Compound & System & Method & Remark & Bond dissociation enthalpy at 298 K [kJ/mol] \\
\hline
gas-phase reaction InMe2(tBu) → InMe2 + tBu & - & r2SCAN-D4//PBE0-D3(BJ) & not checked against measurements & 181.3 \\
gas-phase reaction In(dmae)3 → In(dmae)2 + dmae & dmae: 2-dimethylaminoethoxo & r2SCAN-D4//PBE0-D3(BJ) & not checked against measurements & 296.3 \\